Simulation summary

1. α-quartz SiO2 in P3221, interstitial Pt, charge -1, spin 1/2, about C1 symmetry, nucleus: O with 2 Si at 1.62 to 1.63 Å and 1 Pt at 2.34 Å, 2.34 Å from the atom with the most spin: HSE06 (remark: this charge is never the stable one) ¹⁷O Fermi contact term -29.0 MHz, anisotropic part b of the ¹⁷O hyperfine interaction (A∥ = a_iso + 2b) -3.55 MHz, eQV_zz/h at the ¹⁷O nucleus -5.37 MHz, η_EFG 0.50, spin-up minus spin-down electron count in the atom's Voronoi cell 0.032 electrons, local s-channel spin population (PAW-sphere projection) 0.003 electrons